Calculated properties

Σ5 (210)[001] symmetric tilt grain boundary in rock-salt TiC
functional: r2SCAN
minimum C–C separation: 1.46 Å
minimum C-Ti distance: 1.99 Å
minimum Ti–Ti separation: 2.50 Å

Σ15 (5-12)[11-2] symmetric tilt grain boundary in diamond-cubic C
functional: r2SCAN
remark: a lower structure may exist
shortest C–C interatomic distance: 1.43 Å

the Σ3 (110) twist grain boundary in rock-salt TaC
functional: r2SCAN
minimum C–C separation: 1.52 Å
minimum C-Ta distance: 2.02 Å
minimum Ta–Ta separation: 2.60 Å

hexagonal tungsten carbide (No. 187)
functional: rev-vdW-DF2
nearest-neighbour C-C distance: 2.843 Å
minimum C-W distance: 2.203 Å
nearest-neighbour W-W distance: 2.843 Å